Simulation summary

At the r²SCAN level, Ti2CoCu (No. 123) shows an average Bader volume of Ti of 10.5 Å³, an average Bader volume of Co of 17.4 Å³ and an average Bader volume of Cu of 17.3 Å³.
According to r²SCAN, Ti4ZnC2As (No. 187) has an arsenic 4s occupation number per atom of 1.6, an occupied As 4s band centre relative to EF of -11.46 eV, an arsenic 4p occupation number per atom of 3.7 and an occupied As 4p band centre relative to EF of -3.67 eV.
According to r²SCAN+rVV10, MgPtSe2 (Immm) has a R(450 nm) of 40 %, a R(550 nm) of 39 %, a R(633 nm) of 33 % and a R(650 nm) of 33 %.
According to r²SCAN, Ba2TmO3F (No. 129) has a conduction-band effective mass of 0.73 m_e.
According to r²SCAN shifted to the HSE06 gap, BaLaF5 (No. 123) has a long-wavelength refractive index of 1.57, a high-frequency relative permittivity of 2.48, a real part of the complex refractive index at 589 nm of 1.58, a long-wavelength birefringence of 0.013, a 589 nm birefringence of 0.013 and a Vd of 93.
At the r²SCAN level, Ca5Co2N6 (No. 15) shows a conduction-band effective mass of 5.20 m_e.
At the r²SCAN level, NbVGaC (No. 164) shows a small-sphere absorption in water over the 400–700 nm range of 11 μm²/μm³ and a small-sphere absorption in water over the 700–1350 nm range of 5.3 μm²/μm³.
According to r²SCAN, CsAgF3 (No. 140) has a conduction-band effective mass of 0.70 m_e.